Calculated properties

individual Sn adatom at the Cu(111) B-step with triangular microfacets / PBEsol (remark: the same calculation in r2SCAN+rVV10 missed its lab check on barriers) / upper-terrace surface diffusion activation energy, hop mechanism 0.044 eV / energy barrier for hops parallel to the step, at its lower edge 0.293 eV / step-descent barrier by hopping, from the upper step edge 0.563 eV / Ehrlich–Schwoebel barrier for hopping (step-descent saddle energy minus terrace saddle energy) 0.508 eV / Eex for descent of the step (from the upper edge) 0.097 eV / Ehrlich–Schwoebel barrier for exchange (step-descent saddle energy minus terrace saddle energy) 0.041 eV
a single Ni adatom at an A step (with a square microfacet) of Rh(111) / PBEsol (remark: the same calculation in r2SCAN+rVV10 missed its lab check on barriers) / upper-terrace surface diffusion activation energy, hop mechanism 0.149 eV / energy barrier for hops parallel to the step, at its lower edge 0.671 eV / step-descent barrier by hopping, from the upper step edge 0.553 eV / Ehrlich–Schwoebel barrier for hopping (step-descent saddle energy minus terrace saddle energy) 0.448 eV / Eex for descent of the step (from the upper edge) 0.624 eV / Ehrlich–Schwoebel barrier for exchange (step-descent saddle energy minus terrace saddle energy) 0.519 eV